When CoTa₇ (I4/mmm, No. 139) is calculated with vdW-DF2, the magnetization M is 0.1 μ_B/atom.
We ran LDA on Pd₆FeSb (P4/mmm, No. 123) (-1.5% biaxial strain in the (001) plane) and found that its magnetization M is 0.6 μ_B/atom.
When V₂WS₄Se₂ (P3m1, No. 156) is calculated with LDA, the magnetization M is 0.1 μ_B/atom.
We ran PBEsol+U on Au₂GdSi₂ (P4/nmm, No. 129) and found that its magnetization M is 1.4 μ_B/atom.
When Bi2FeScO6 (P4/mmm) (on the lattice of Bi2FeAlO6) is calculated with PBEsol+SOC, the magnetization M is 0.1 μ_B/atom.
When SnCuO₂ (C2/m, No. 12) is calculated with r2SCAN+D3(BJ)-ATM, the magnetization M is 0.0 μ_B/atom.
As measured, unstrained Mn3Ge (D0_22, I4/mmm) has a saturation moment per atom of 0.23 μB (298 K, composition Mn3.4Ge). When Mn₃Ge (Pm3̄m, No. 221) (+4.5% shear strain between [001] and [110]) is calculated with mBEEF, the magnetization M is 1.8 μ_B/atom.
We ran HSE06 on CrLi₂NaO₄ (I4̄2m, No. 121) (at 10 GPa) and found that its magnetization M is 0.1 μ_B/atom.
When Ti₇Te (Fm3̄m, No. 225) (on the lattice of Zr7Te) is calculated with LDA, the magnetization M is 0.0 μ_B/atom.
When CuNi₂Pd₄Co (P4mm, No. 99) (+2% biaxial strain in the (001) plane) is calculated with HSE06 (remark: doubtful: it relaxed to a cell whose proportions differ from the given one's by over 8%), the magnetization M is 0.7 μ_B/atom.
When Ni₁₀Pd₄CoFe (C2/m, No. 12) (+1% uniaxial strain along [010]) is calculated with r²SCAN, the magnetization M is 0.8 μ_B/atom.
When Co₂Cu₂Fe₃ (C2/m, No. 12) (on the lattice of Ru3Cu2Co2) is calculated with PBEsol+SOC, the magnetization M is 1.6 μ_B/atom.
We ran r²SCAN on Nb₃Co₂Ge₄ (C2/m, No. 12) (on the lattice of Co2Hf3Ge4) and found that its magnetization M is 0.2 μ_B/atom.
When CrBrI₂ (Amm2, No. 38) is calculated with N12-SX (remark: not the ground state), the magnetization M is 0.8 μ_B/atom.
When Au2Co2TeO6 (C2/m) is calculated with LDA+U, the magnetization M is 0.5 μ_B/atom.
We ran PBEsol on FeHfCa₂O₆ (Fm3̄m, No. 225) and found that its magnetization M is 0.2 μ_B/atom.
When ordered FeI₂.₅Br₀.₅ (Cm, No. 8) (on the lattice of Ir2I5Br) is calculated with rVV10, the magnetization M is 1.0 μ_B/atom.
We ran PBE on NiLaBC (P4₁, No. 76) and found that its magnetization M is 0.0 μ_B/atom.
When In2CuMnS4 (Fmm2) is calculated with HSE06, the magnetization M is 0.5 μ_B/atom.
When ReCoGe (P-62m) (on the lattice of MnCoGe) is calculated with LDA, the magnetization M is 0.0 μ_B/atom.
We ran PBEsol on Al₅Co₆Si (Cmmm, No. 65) and found that its magnetization M is 0.1 μ_B/atom.
We ran PBEsol on A15 NiV₃ (on the lattice of V3Ir) (remark: doubtful) and found that its magnetization M is 0.0 μ_B/atom.
When Co₅Fe₃Mn₂ (P4/mmm, No. 123) is calculated with BLYP, the magnetization M is 0.8 μ_B/atom.
We ran r²SCAN on Zn₂Eu₂SiGe (P6̄m2, No. 187) and found that its magnetization M is 2.3 μ_B/atom.
When CrAg₂O₂ (P3̄m1, No. 164) (spins up-up-down) is calculated with HSE06, the magnetization M is 0.2 μ_B/atom.
When CoNbZrSi₂ (I4̄m2, No. 119) is calculated with LDA, the magnetization M is 0.3 μ_B/atom.
When MnAg₃F₇ (Cm, No. 8) is calculated with r²SCAN, the magnetization M is 0.3 μ_B/atom.
We ran HSE06 on MnBi2O6 (P-31m) (remark: not the ground state) and found that its magnetization M is 0.4 μ_B/atom.
We ran HSE03 on Mn₇Pd₃ (C2/m, No. 12) and found that its magnetization M is 2.9 μ_B/atom.
We ran r²SCAN on NiMn₄C₂As (P6̄m2, No. 187) (-0.8% biaxial strain in the (11-20) plane) and found that its magnetization M is 1.4 μ_B/atom.
We ran LDA on Al₄Co₅Ti₃ (Pmm2, No. 25) and found that its magnetization M is 0.0 μ_B/atom.
We ran HSE06 on Fe₄Sb₅O₁₃ (P1̄, No. 2) (remark: not the ground state) and found that its magnetization M is 0.9 μ_B/atom.